Calculated properties

1T-hafnium(IV) sulfide (P-3m1) by r2SCAN with the gap of HSE06, with independent particles → largest principal refractive index at 1550 nm 2.98
AgGeAsSe3 (Cc) by r2SCAN with the gap of HSE06, with independent particles → largest principal refractive index at 1550 nm 3.59